Y₂Ni₃IrP₄ (P-4m2) by r²SCAN → first-neighbor distance r(Ni–P) 2.25 Å, first-neighbor distance r(Ir–P) 2.37 Å, first-neighbor distance r(Y–P) 2.97 Å
PdGaSn (F-43m) by r²SCAN → first-neighbor distance r(Pd–Ga) 2.69 Å, first-neighbor distance r(Pd–Sn) 2.69 Å
Cs₃Na₃CdCl₈ (R-3m) by r²SCAN+rVV10 → first-neighbor distance r(Cd–Cl) 2.67 Å, first-neighbor distance r(Na–Cl) 2.81 Å, first-neighbor distance r(Cs–Cl) 3.38 Å
Zr11Ni4Au9 (Cmmm) by r²SCAN → first-neighbor distance r(Zr–Ni) 2.64 Å, first-neighbor distance r(Ni–Au) 2.75 Å, first-neighbor distance r(Zr–Au) 2.85 Å
CsDyMgCl6 (P312) by r²SCAN+rVV10 → first-neighbor distance r(Mg–Cl) 2.51 Å, first-neighbor distance r(Dy–Cl) 2.63 Å, first-neighbor distance r(Cs–Cl) 3.43 Å
C₁₀H₆Br₂O₂ (P2₁/c) by r²SCAN+rVV10 → first-neighbor distance r(C–H) 1.08 Å, first-neighbor distance r(C–O) 1.24 Å, NN C–C separation 1.35 Å, first-neighbor distance r(C–Br) 1.95 Å
Tl₅I₆ (C2/m) by r²SCAN+rVV10 → first-neighbor distance r(Tl–I) 3.35 Å
ZnMnGe₂O₆ (P2₁/c) by r²SCAN+U → first-neighbor distance r(Ge–O) 1.73 Å, first-neighbor distance r(Zn–O) 1.93 Å, first-neighbor distance r(Mn–O) 2.13 Å